Computed values

the Σ11 (995)/(-3 -3 13)[1-10] asymmetric tilt grain boundary in diamond-cubic Si by PBEsol (remark: not checked against measurements) -> γGB 0.643 J/m2